Crystal  System  Theory  Remark  Lower-bound log₁₀ uptake-rate ratio, TiN(100)/SiO2, at 150 °C  Lower-bound log₁₀ uptake-rate ratio, TiN(100)/SiO2, at 250 °C  Lower-bound log₁₀ uptake-rate ratio, TiN(100)/SiO2, at 350 °C  Upper limit of log10 of the uptake rate on TiN(100) over that on SiO2 at 150 °C  Upper limit of log10 of the uptake rate on TiN(100) over that on SiO2 at 250 °C  Upper limit of log10 of the uptake rate on TiN(100) over that on SiO2 at 350 °C
pristine TiN(100) against an amorphous SiO2 surface carrying 4.1 OH groups per nm²  initial uptake of bis(cyclopentadienyl)ruthenium after the inhibitor butanal (100 Pa; a full layer wherever it stays), p_precursor = 10 Pa  transition-state theory on optB88-vdW//r²SCAN+rVV10 (no better than guessing on published processes)  r2SCAN+rVV10 missed its lab check on sticking probabilities; first steps on ideal surfaces, not a film's selectivity; one patch of a glass that a learned potential made; the limits are for a further step that takes 1 s or no time; the slab has a lower form; this approach missed its lab check on selectivity; uptake on TiN(100) is rough  -33.7  -30.5  -28.2  -22.0  -18.6  -16.2